Calculated properties

With rev-vdW-DF2, we obtain for the reaction Ir(cod)(Cp)* → Ir(cyclo[CCHCHCHCH])(cod)* + H* on Ir(111) precovered with 7.4 O per nm² (1.61 nm² cell, cod: 1,5-cyclooctadiene) (remark: this method missed its lab check on clean surfaces' barriers; the barrier may be too high, as the path starts above the reactants' lowest state; any barrier to entering the layer is left out) an E_a,app (from the gas-phase reactant) of -0.64 eV.
Calculations on an O atom (bonded to 1 Ga and 3 Zn at 1.86 to 2.04 Å) in amorphous In-Ga-Zn-O (In:Ga:Zn = 1:3:6) (undefected host, quenched structure no. 5) with DFT (r2SCAN) (remark: such values missed their lab check; a learned potential made the glass) yield a ¹⁷O quadrupole coupling constant (C_Q) of -1.17 MHz and an EFG asymmetry parameter η of 0.48.
Calculations on the reaction SiBrCH3* → SiCH3* + Br* on Si-terminated ZrSi2(021) (axes c < a < b) with harmonic transition-state theory on optB88-vdW//rev-vdW-DF2 (remark: the same calculation in rev-vdW-DF2 missed its lab check on barriers) yield a lg(k_fwd/s⁻¹) at 200 °C of 10.3, a lg(k_fwd/s⁻¹) at 300 °C of 10.7, a lg(k_fwd/s⁻¹) at 400 °C of 11.0 and a log10 of the reverse rate constant in s⁻¹ at 300 °C, per site at unit coverages of 4.1.
Calculations on the reaction CuI* + Al* → AlI* + Cu* on Al/Cu-terminated η2-CuAl(001) (axes b < c < a) with RPBE//rev-vdW-DF2 (remark: this method puts whole depositions too far uphill) yield a reaction energy with each species adsorbed separately of 0.47 eV.
With r2SCAN on r2SCAN+rVV10 geometries, we obtain for a surface Si atom (bonded to 3 N, and to Cl of the adsorbate; 0.4 Å above the adsorbate-free surface's top heavy atom) beside reacted HCl (split into Cl (on Si) and H (on N)) on bare β-Si3N4(10-10) (coverage 0.76 per nm²) (remark: other products may be lower) a Bader atomic charge q(Si) in the electronic ground state of 3.06 e and a Bader atomic charge q(Si) in the core-hole final state, hole charge counted of 2.92 e.
Calculations on the etch step (*Si)2(*SiI)SiI + H2O(g) + H2O(g) → (*Si)2(*SiI)Si(OH) + HI(g) + H2O(g) (H2O replacing I, with a second H2O as the proton's relay) on Si(100)-(2×1):I with one I per dimer atom (supercell cross-section 1.18 nm²) with transition-state theory on HSE06-D3(BJ)//r2SCAN+rVV10 (remark: r2SCAN+rVV10 missed its lab check on barriers; a higher saddle may lie on the way; includes the strain of a crowded layer) yield a log10 of the rate constant in s⁻¹ for reaction from the adsorbed state at 25 °C of -10.1, a log10 of the rate constant in s⁻¹ for reaction from the adsorbed state at 250 °C of -2.4 and a log10 of the rate constant in s⁻¹ for reaction from the adsorbed state at 600 °C of 1.5.
With rev-vdW-DF2//r2SCAN+rVV10, we obtain for the reaction Si2H6(g) → SiH3* + SiH3* (dissociative adsorption; SiH3 goes to the Ge atom and SiH3 to the B atom) at the two atoms of one dimer (bare Ge and bare B) on H-terminated Ge(001)-(2×1) except at the reaction site (periodic surface cell, 2.56 nm²) (remark: not checked against measurements; its electronic state is in doubt) a ΔE_rxn from the separated reactants to the product of -1.78 eV.
With TASK on r2SCAN geometries, we obtain for β-Ga2O3 (C2/m) with substitutional Mn_Ga at a concentration of 1.6×10²¹ cm⁻³ (4.17% of Ga sites) (ordered neutral dopants, site CN = 6 (O neighbors), undoped-host lattice (r2SCAN), site sym. m, w/o SOC) (remark: not checked against measurements; another form is close in energy, and other methods may prefer it) a dopant-induced shift ΔE of the lowest-lying sublevel of the majority-spin valence-band edge of -0.027 eV, a spectral weight (SW) of the lowest-energy majority-spin level arising from VBM splitting of 74 %, a doping-induced shift of the second-lowest level of the split valence band edge (majority spin) of 0.084 eV and a majority-spin spectral weight of the second-lowest level of the split valence band edge of 22 %.
With HSE06 on r2SCAN geometries, we obtain for a Ga atom (neighbours O at 1.81, 1.83, 1.90 and 1.93 Å; nearest metal Ga at 2.74 Å; 2.48 Å from the defect) at interstitial H (charge +1; as a hydroxyl; nearest metals Ga at 2.5 Å, Ga at 2.5 Å, Ga at 2.8 Å, Zn at 3.1 Å and Zn at 3.3 Å) in amorphous ternary oxide containing gallium and zinc in a mole ratio of 5 to 1 (remark: such values missed their lab check; a learned potential made the glass) a ⁷¹Ga NMR quadrupolar coupling parameter C_Q of -29.5 MHz and an EFG asymmetry parameter η of 0.60.
With r2SCAN with half a core hole, we obtain for an O atom (of a hydroxyl; neighbours Zn at 2.08 Å (which has 5 O), In at 2.16 Å (6 O); H at 0.976 Å; 0.98 Å from the defect) at interstitial H (charge +1; as a hydroxyl; nearest metals In at 2.4 Å, In at 2.4 Å, Ga at 2.4 Å, Zn at 2.6 Å and Zn at 3.2 Å) in amorphous In-Ga-Zn-O (In:Ga:Zn = 3:1:2) (broadening width 1 eV, energies corrected to reproduce the experimental peak in ZnO) (remark: not checked against measurements; a learned potential made the glass) a peak absorption cross section at the oxygen K edge (1st peak out of 2) of 0.99 Mb and an O K-edge XAS intensity at the top of peak 2 of 2 (as a cross section) of 1.09 Mb.
Calculations on an In atom (bonded to 5 O; 2.92 Å from the defect) at two interstitial H from a split H2 (charge 0; as one H on metal and a hydroxyl; the metals nearest to either H are Zn at 1.7 Å, Zn at 2.0 Å, In at 2.5 Å, In at 2.6 Å and In at 2.6 Å) in amorphous In-Ga-Zn-O (In:Ga:Zn = 5:1:3) with HSE06 on r2SCAN geometries (remark: such values missed their lab check, which had only other elements; a learned potential made the glass) yield a C_Q (e²qQ/h) of ¹¹⁵In of -243 MHz.
With DFT (r2SCAN), we obtain for the 48 In atoms in amorphous In-Ga-Zn-O (In:Ga:Zn = 4:1:1) (undefected host, quenched structure no. 5) (remark: such values missed their lab check, which had only other elements; a learned potential made the glass) a mean absolute C_Q(¹¹⁵In) (all sites) of 204 MHz, a mean absolute ¹¹⁵In quadrupolar coupling constant C_Q over the 20 sites coordinated by 5 O atoms of 240 MHz and a mean absolute ¹¹⁵In quadrupolar coupling constant C_Q over the 28 sites coordinated by 6 O atoms of 178 MHz.
Calculations on Zr(NEtMe)4 adsorbed on fluorinated rutile SnO2(110), with 4.7 terminal F and 4.7 bridging F per nm² (non-dissociative adsorption, θ = 0.58 nm⁻²) with rev-vdW-DF2//r2SCAN+rVV10 (remark: not checked against measurements; a lower structure may have been missed; depends on the slab's thickness; at best metastable, as a reacted form is lower in r2SCAN+rVV10) yield an adsorption energy (negative if bound) of -3.35 eV.
Calculations on an O atom (bonded to 1 In and 2 Ga; 2.88 Å from the defect) at an O vacancy (charge +2; the missing O was bonded to 2 In and 1 Ga; nearest metals Ga at 2.3 Å, In at 2.5 Å, In at 2.5 Å, Ga at 2.6 Å and In at 2.9 Å) in amorphous ternary oxide containing indium and gallium in a mole ratio of 3 to 1 with HSE06 on r2SCAN geometries (remark: such values missed their lab check; a learned potential made the glass; the sign means little, as η is near 1) yield a ¹⁷O quadrupole coupling constant (C_Q) of 4.53 MHz.
Calculations on Nb on Al's site in TiAl3 (space group I4/mmm) (the lowest of the inequivalent sites) with RPBE on r2SCAN geometries (remark: not checked against measurements) yield a solution energy of Nb relative to bulk Nb and bulk Al of 0.55 eV.
Calculations on Br-substituted TiO2-terminated tetragonal SrTiO3(001), initially bare, with 2.5 O per nm² each swapped for 2 Br (1.21 nm^2 surface supercell) with r2SCAN+rVV10 (remark: a rebuilt layer, which a real surface needn't reach) yield a N_broken (back bonds, per cell) of 6.